The (001) surface plane of Na3AsS4 (sodium thioarsenate) in P-421c, No. 114 (10.8 Å thick film) was studied in PBEsol, where its electron affinity equals 4.18 eV.

The (010) surface of Ta2VW3 in Cmmm (6.8 Å film) was studied in PBEsol, where its work function equals 4.91 eV.